Computed values

MgZnCl4 (space group P2_1/c); r2SCAN; largest principal value of the r2SCAN BTE lattice thermal conductivity tensor at room temperature: 1.20 W/m·K
Ca2BiNbO6 (space group P21/c), (010) surface; r2SCAN; surface formation energy: 0.8 J/m2
Se2S (space group C2/m); r2SCAN+rVV10; formation energy: 0.2 eV/atom
α-AgSbS2 (space group C2/c), (31-2) surface; r2SCAN+rVV10; surface formation energy: 0.5 J/m2